silver(II,III) oxide, thin (010)-oriented layer, about 9 Å thick by PBEsol -> work function 6.14 eV
Zr₄IrPt (101) (space group P4/mcc, no. 124), 6.3 Å film by HSE06 -> work function 3.73 eV
ScAlGe (100) (space group Cmcm, no. 63), 5.9 Å film by HSE06 -> work function 3.85 eV
HfNiAl (space group P-62m), (10-10) surface, 5.9 Å film by r2SCAN -> work function 3.96 eV
CsCO3 (space group R-3c), (11-20) surface, 11.9 Å film by PBEsol -> work function 6.13 eV
MgSc₃Zn (110) (space group Cmcm, no. 63), 9.1 Å film by EV93 -> work function 2.99 eV
BaLa₂Zn₃ (101) (space group P4/mmm, no. 123), 14.3 Å film by PBEsol -> work function 2.84 eV
RhPt₃In (001) (space group Cmcm, no. 63), 3.9 Å film by HSE12 -> work function 4.98 eV
Y₅PdAl₄ (110) (space group P4/mmm, no. 123), 5.0 Å film by PBEsol -> work function 3.09 eV
Ba2Pt6GaAs (space group R-3m), (11-20) surface, 13.4 Å film by r2SCAN -> work function 4.26 eV
RhAu₄ (100) (space group I4/m, no. 87), 9.5 Å film by r2SCAN -> work function 5.26 eV
RuCo5Al6 (space group Cmmm), (010) surface, 6.0 Å film by HSE06 -> work function 4.66 eV
Zr2Zn2GaAl, (11-20) film, about 8 Å thick, with Mg for the outermost Al by AM05 -> work function 3.73 eV
RuPd2NiGe2 (space group P42/nmc), (001) surface, 12.7 Å film by r2SCAN -> work function 4.65 eV
Pd₂AgCu₃, thin (101)-oriented layer, about 8 Å thick ({310} on the underlying cubic axes), with Ni for the outermost Cu by r2SCAN (remark: doubtful) -> work function 4.34 eV
Ba2PtPdGa6 (space group R-3m), (11-20) surface, 13.1 Å film by PBEsol -> work function 3.75 eV